## HfNbC2 (P-6m2)
PET-MAD-S 1.6 (machine-learned potential) results
average volume per atom: 11.9 Å3/atom

## face-centered cubic zirconium, (001) surface, d_slab = 4.5 Å
r2SCAN results
density of states within about 0.2 eV of the Fermi energy: 1.347 states/eV per atom

## MgCu2O3 (Pmmn), (010) surface, 14.3 Å film
PBE results
vacuum work function: 5.47 eV

## B1 yttrium nitride, Hf on the Y site (Hf_Y), sublattice concentration 1/16
r2SCAN results
cell length a: 4.866 Å
average nearest-neighbor distance at the 6-coordinate dopant site: 2.304 Å
per-atom volume change ΔV/V_0: -1.861 %